Simulation summary

Ca₂PtAl₃ in R3̄m, neutral antisite Ca on the Al sublattice, 24-atom simulation cell / r2SCAN / electronic density of states near the Fermi level (within about 0.4 eV) 0.435 states/eV per atom
kesterite CZTS, substitutional Ir impurity at the Sn site, site fraction 1/4 / optB88-vdW (remark: doubtful) / total spin magnetic moment of the cell 0.995 μ_B / maximum local spin moment 0.450 μ_B
BaMgAu(101̄0) surface in P6̄2m, 21.0 Å thick film / rMS-RPBEl / electronic density of states near the Fermi level (within about 0.2 eV) 0.743 states/eV per atom
C15 TiCo2 in Fd-3m, Ge substituting for Ti, 1 in 8 / WC / electronic density of states near the Fermi level (within about 0.4 eV) 1.427 states/eV per atom / spin polarization ratio near the Fermi energy -29.42 % / total spin magnetic moment of the cell 9.237 μ_B / maximum local spin moment 0.712 μ_B
Mg₄Bi₃ in I4̄3d, neutral Bi self-interstitial, 28-atom simulation cell / r2SCAN / maximum atomic displacement in the host lattice 2.218 Å
Sb2Se2Te in R3m, Re substituting for Sb (next to 6 Se), 12.5% Re / r2SCAN+rVV10 / cell length a 4.092 Å / length of lattice vector c 28.93 Å / mean dopant-site bond length (CN = 6) 2.573 Å / ΔV_atom/V_atom -3.277 %
Fe₂Co₃Ga in P3̄m1 / PET-OMat-S (machine-learned potential) / K0 186 GPa
MnFe₃N₄ in I4̄2m / r2SCAN+rVV10 / electronic density of states near the Fermi level (within about 0.4 eV) 0.712 states/eV per atom
Ba₄In₄AsP₃ in Pm / SevenNet-0 (machine-learned potential) / K0 33 GPa
HfSnS3Se in Imm2, Br substituting for S (site 1 of 3), 1 in 12 / PBEsol / substitutional energy -0.78 eV
KNaRu₂O₆ in C2/c / PBEsol (remark: not the ground state) / K0 22 GPa
Ag₃AsSe₄(100) surface in Pmn2₁, 15.9 Å thick film / r2SCAN / average distance from each atom to its closest neighbor 2.462 Å / slab thickness between the outermost nuclei 15.42 Å / separation of the closest pair of atoms 2.358 Å
Ba₂CdB₂O₆(100) surface in C2/m, 12.7 Å thick film / HSE03 / calculated min. direct gap 3.841 eV
Cs₂OsO₄ in I4̄2m / PBEsol / mean clamped-ion dielectric constant 2.583 / orientationally averaged refractive index in the long-wavelength limit 1.607
Cu3Au-type MnPt₃, substitutional Fe impurity at the Mn site, site fraction 1/8 / LDA / spin polarization ratio near the Fermi energy 29.66 % / total spin magnetic moment of the cell 33.35 μ_B / maximum local spin moment 3.644 μ_B
Ni4ZnAl in C2/m / PET-OMat-S (machine-learned potential) (remark: without LO-TO splitting) / maximum zone-center phonon frequency (no LO-TO splitting) 330 cm^-1
lithium metaplumbate, film, in (010) orientation,, ca. 14 Å thick, outermost lead exchanged for chromium / HSE06 (remark: doubtful: this k-mesh is coarse for a metal) / EA 4.67 eV
D019 WIr₃, substitutional Zr impurity at the W site, site fraction 1/6 / BLYP (remark: doubtful: it includes the strain energy of another functional's geometry) / substitutional energy -2.04 eV
ZrIrP(100) surface in Pnma, 16.2 Å thick film / r2SCAN / average distance from each atom to its closest neighbor 2.483 Å / slab thickness between the outermost nuclei 15.86 Å / separation of the closest pair of atoms 2.288 Å
PbBiO₂F(100) surface in P2₁/m, 12.3 Å thick film / HSE06 / calculated min. direct gap 3.841 eV
GaBN2 in P3m1, (11-20) surface, 8.6 Å film / r2SCAN / EA 2.91 eV
TiTaRu₂ in Cmmm / HISS / electronic density of states near the Fermi level (within about 0.4 eV) 0.458 states/eV per atom
Sc₂Rh₄ZnGa in P4/mmm / r2SCAN / cell length a 4.375 Å / length of lattice vector c 6.207 Å / crystal density 8.897 g cm⁻³ / average distance from each atom to its closest neighbor 2.678 Å / average distance between Ga and its 8 nearest neighbours 2.673 Å
Ti₂AlN in R3m, neutral Al self-interstitial, 28-atom simulation cell / PBEsol (remark: doubtful: the cell, or its vacuum, may be too small for this result) / electronic density of states near the Fermi level (within about 0.4 eV) 0.388 states/eV per atom